{"compound": "PdZr6N4", "space_group": "Cmcm", "method": "r2SCAN meta-GGA", "enthalpy of formation [eV per atom]": -1.56}
{"compound": "ScPtIn", "space_group": "Pnma", "method": "r2SCAN meta-GGA", "enthalpy of formation [eV per atom]": -0.99}